Q: What does HSE06 give for a sheet of In3GaTe2Se2 (Cm) (1 layer) (remark: doubtful)?
A: The electron affinity (EA) is 4.03 eV.

Task: estimate the PBE result for a (010)-oriented surface of Ge1 N4 Si2 (#11) (7.5 Å slab).
Answer: electron affinity (EA) 4.87 eV